compound, space group, theory, remark, magnetic moment [μB per atom]
Zr3IrN, Cmcm, r2SCAN meta-GGA, -, 0.0
Nb3Te4S2, "C2/m, monoclinic", vdW-DF3-opt2, -, 0.0
GaSiO3, "P1, triclinic", r2SCAN meta-GGA, -, 0.0
AuLaO2, "P6_3/mmc, hexagonal", r2SCAN meta-GGA, -, 0.0
Cu3Ni4GeV16O48, C2, r2SCAN meta-GGA, the magnetic order is undecided, 0.1
V3IrIn12O28, "Cm, monoclinic", r2SCAN meta-GGA, -, 0.0
Ca3Rb4F10, "I4/mmm, tetragonal", r2SCAN meta-GGA, -, 0.0
V2Sr2BaO8, "R-3m, rhombohedral", r2SCAN+U, -, 0.0
Ti2N, "P4/nmm, tetragonal", r2SCAN meta-GGA, -, 0.0
La16Mo7TeO48, Cm, HSEsol, -, 0.0
Sr3Al3Si2, Cmcm, r2SCAN meta-GGA, -, 0.0
CoFe3B4, "Amm2, orthorhombic", r2SCAN meta-GGA, -, 0.8